First-principles data

DFT-HSE06 gives the S_As–Ga_As center in GaAs (gallium(III) arsenide) (charge 0, spin 1/2, about C1 symmetry, nucleus: As with 4 Ga at 2.45 to 2.51 Å, 3.95 Å from the atom with the most spin) (remark: sensitive to the k-mesh; the isotropic part lacks core polarization; in a test radical the isotropic part was over 25% off the all-electron value) an isotropic ⁷⁵As hyperfine coupling a of 63.7 MHz and an axial ⁷⁵As hyperfine coupling b (A∥ = a + 2b) of 22.1 MHz.